Crystal & Space group & Method & Result \\
\hline
InAlAsBi & R3m & PET-OMAD-S (machine-learned potential) & Hill-averaged shear modulus G$_H$ 20.86 GPa; Young's modulus (Voigt–Reuss–Hill average) 54.46 GPa; elastic modulus C$_{11}$ 79.56 GPa; elastic modulus C$_{12}$ 32.94 GPa; elastic modulus C$_{13}$ 27.87 GPa; elastic modulus C$_{33}$ 83.67 GPa \\
Mg2ClBr3 & P2/m & SevenNet-0+D3(BJ) (machine-learned potential) & Hill-averaged shear modulus G$_H$ 9.32 GPa; Young's modulus (Voigt–Reuss–Hill average) 23.54 GPa; ν (Hill average) 0.263 \\
AuZr$_4$P & P4/mcc & PET-OMAD-S (machine-learned potential) & Hill-averaged shear modulus G$_H$ 32.00 GPa; Young's modulus (Voigt–Reuss–Hill average) 87.97 GPa; elastic modulus C$_{11}$ 154.7 GPa; elastic modulus C$_{12}$ 114.7 GPa; elastic modulus C$_{13}$ 98.24 GPa; elastic modulus C$_{33}$ 132.2 GPa \\
WNbSe$_2$Te$_2$ & P-6m2 & r2SCAN+rVV10 & Hill-averaged shear modulus G$_H$ 10.80 GPa; Young's modulus (Voigt–Reuss–Hill average) 29.71 GPa; elastic modulus C$_{11}$ 77.00 GPa; elastic modulus C$_{12}$ 66.30 GPa; elastic modulus C$_{13}$ 19.61 GPa; elastic modulus C$_{33}$ 40.95 GPa \\
Cd$_4$Zn$_2$Se$_3$Te$_3$ & Cm & Stillinger-Weber (force field) & Hill-averaged shear modulus G$_H$ 26.62 GPa; Young's modulus (Voigt–Reuss–Hill average) 68.81 GPa; largest normal-mode wavenumber at the simulation cell's Brillouin-zone center 298.8 cm⁻¹; mixing energy relative to Cd$_2$SeTe and Zn$_2$SeTe in the P3m1 structure 5.138 meV per atom \\
BiSbSeTe$_2$ & C2/m & PET-OMAD-S+D3(BJ) (machine-learned potential) & Hill-averaged shear modulus G$_H$ 22.57 GPa; Young's modulus (Voigt–Reuss–Hill average) 58.06 GPa \\
Ni$_2$Co$_3$Ru & P3m1 & PET-OMat-S (machine-learned potential) & Hill-averaged shear modulus G$_H$ 97.10 GPa; Young's modulus (Voigt–Reuss–Hill average) 249.8 GPa; elastic modulus C$_{11}$ 345.7 GPa; elastic modulus C$_{12}$ 141.9 GPa; elastic modulus C$_{13}$ 110.5 GPa; elastic modulus C$_{33}$ 340.1 GPa \\
Ni$_3$CoFe$_4$ & Cmmm & PBEsol & Hill-averaged shear modulus G$_H$ 90.05 GPa; Young's modulus (Voigt–Reuss–Hill average) 234.7 GPa; largest single-site spin moment (m$_{max}$) 2.511 μB; ν (Hill average) 0.303 \\
AlGa5P2As4 & P1 & PET-OMat-S (machine-learned potential) & Hill-averaged shear modulus G$_H$ 41.32 GPa; Young's modulus (Voigt–Reuss–Hill average) 102.3 GPa; largest normal-mode wavenumber at the simulation cell's Brillouin-zone center 403.9 cm⁻¹; mixing energy relative to Ga$_3$PAs$_2$ and Al$_3$PAs$_2$ in the Imm2 structure 1.502 meV per atom; ν (Hill average) 0.238; empirical Vickers hardness estimate 6.239 GPa \\
SnSiGe2O8 & P-1 & MACE-MPA-0+D3(BJ) (machine-learned potential) & Hill-averaged shear modulus G$_H$ 131.9 GPa; Young's modulus (Voigt–Reuss–Hill average) 337.8 GPa; largest normal-mode wavenumber at the simulation cell's Brillouin-zone center 768.8 cm⁻¹; ν (Hill average) 0.281; aggregate compressional wave velocity V$_P$ 8.213 km/s; transverse wave speed c$_T$ in a polycrystalline solid 4.534 km/s \\
Pb6S5Se & C2/m & PET-OMat-S (machine-learned potential) & Hill-averaged shear modulus G$_H$ 25.50 GPa; Young's modulus (Voigt–Reuss–Hill average) 65.16 GPa; ν (Hill average) 0.278; aggregate compressional wave velocity V$_P$ 3.337 km/s; transverse wave speed c$_T$ in a polycrystalline solid 1.851 km/s; Θ$_D$ (elastic) 203.2 K \\
Sc$_3$HfN$_4$ & Pm-3m & PBE & Hill-averaged shear modulus G$_H$ 171.5 GPa; Young's modulus (Voigt–Reuss–Hill average) 408.1 GPa; largest normal-mode wavenumber at the simulation cell's Brillouin-zone center 524.9 cm⁻¹; mixing energy relative to HfN and ScN in the Fm-3m structure -74.01 meV per atom; ν (Hill average) 0.190; aggregate compressional wave velocity V$_P$ 8.191 km/s \\